Calculations on Y2ScBN4 [Pmmm] with DFT (PBEsol) yield a formation enthalpy of -0.72 eV per atom.
Calculations on HgCa3O [Pm-3m, cubic] (at the lattice parameters of Ca3ZnO) with hybrid DFT (HSE06) (remark: doubtful) yield a transverse elastic wave velocity in the polycrystal of 2.872 km s⁻¹ and a θD^el of 333.4 K.
With MS1, we obtain for AlCuAgLu [F-43m, cubic] an average DOS within approximately ±0.2 eV of the Fermi level of 0.364 states/eV per atom and an average Fermi velocity of 6.931 10⁵ m/s.
Calculations on NbCoNiAl [F-43m] with SevenNet-l3i5 (machine-learned potential) (remark: without LO-TO splitting) yield a highest phonon wavenumber at q = 0 (without LO–TO splitting) of 240 cm^-1.
Calculations on Rb2K2ZnP2 [R-3m] (+2.4% uniaxial strain along [1-100]) with PET-OMat-S (machine-learned potential) yield a total energy per atom referenced to zero strain of 1.288 meV per atom and a σ (uniaxial, tension positive) of 0.444 GPa.
Calculations on Nb2S2SeTe [Pm] with hybrid DFT (HSE06) yield an average DOS within approximately ±0.2 eV of the Fermi level of 0.455 states/eV per atom.
With r²SCAN+D3(BJ), we obtain for Ti3Hf3S2Se10 [Cm, monoclinic] a mean atomic volume of 23.1 A^3/atom.
With DFT (LDA), we obtain for C10H12P2O4 [P-1, triclinic] (pressurized to 0.5 GPa) a hole effective mass (harmonic mean over directions) of 1.943 m0.
Calculations on Ba3Tb2O5Cl2 [I4/mmm] (-1.2% biaxial strain in the (110) plane) with DFT (r2SCAN) yield a highest spin moment of any atom of 5.822 μ_B.
Calculations on Rh2CoNiAl4 [P4mm] with hybrid DFT (HSE06) yield a calculated Eg of 0.00 eV.
Calculations on Ni3Co4Ru [Pmm2, orthorhombic] with SevenNet-0 (machine-learned potential) yield a mean atomic volume of 11.2 A^3/atom.
Calculations on AlPt3 [Pm-3m, cubic] ((110) biaxial strain, ε = +1.6%) with DFT (PBEsol) yield a mean atomic volume of 14.8 A^3/atom.
Calculations on Be2BO3H [R-3c, rhombohedral] ((0001) biaxial strain, ε = +1.5%) with PET-OMat-S+D3(BJ) (machine-learned potential) yield a total energy per atom referenced to zero strain of 5.569 meV per atom and an average in-plane stress (tensile positive) of 6.087 GPa.
With DFT (r2SCAN), we obtain for NiV3Ge2Si2 [Pmm2, orthorhombic] an average DOS within approximately ±0.2 eV of the Fermi level of 0.574 states/eV per atom.
Calculations on KScSSe [R3m] with DFT (PBEsol) yield a me* of 0.64 m0.
Calculations on ZrNaPO5 [C2/c, monoclinic] (+3.6% (001) biaxial strain, out-of-plane dimension fixed) with DFT (r2SCAN) yield a median of the optical transition energies of 10.00 eV, a total energy per atom referenced to zero strain of 20.27 meV per atom and an average in-plane stress (tensile positive) of 7.012 GPa.
With hybrid DFT (HSE06), we obtain for Zn2Ga3Y3N2 [R-3m, rhombohedral] a mean atomic volume of 19.4 A^3/atom.
With DFT (PBEsol), we obtain for Zr2NbSiC4 [P3m1, trigonal] an average DOS within approximately ±0.2 eV of the Fermi level of 0.380 states/eV per atom.
Calculations on PbCuHf [Pnma, orthorhombic] ((100) biaxial strain, ε = -1%) with MACE-MPA-0 (machine-learned potential) (remark: doubtful: it relaxed to a cell whose proportions differ from the given one's by over 8%) yield a total energy per atom referenced to zero strain of 2.009 meV per atom and an average in-plane stress (tensile positive) of -1.636 GPa.
Experiment gives unstrained RuSrO3 (Pnma) a saturation moment per atom of 0.32 μB. With DFT (r2SCAN), we obtain for RuSrO3 [Imma, orthorhombic] ((010) biaxial strain, ε = +2%) a magnetic moment of 0.40 μ_B/atom.
Calculations on Ga2In [I4/mmm, tetragonal] with HSEsol yield a mean atomic volume of 20.4 A^3/atom.
Calculations on GaNiAgSc [F-43m, cubic] with DFT (PBEsol) yield an average DOS within approximately ±0.2 eV of the Fermi level of 0.588 states/eV per atom, an average Fermi velocity of 4.413 10⁵ m/s and a relative energy E_rel (reference: P63mc structure) of 46.60 meV per atom.
With DFT (LDA), we obtain for TiPdAu [I4mm] (-3% uniaxial strain along [110], other dimensions held) an average DOS within approximately ±0.2 eV of the Fermi level of 0.524 states/eV per atom, an average Fermi velocity of 3.653 10⁵ m/s, a total energy per atom referenced to zero strain of 16.82 meV per atom and a σ (uniaxial, tension positive) of -12.39 GPa.
Calculations on Li2Ti7Nb6O30 [P3] (-1.5% uniaxial strain along [1-100]) with DFT (PBEsol) yield a calculated direct band gap of 2.520 eV.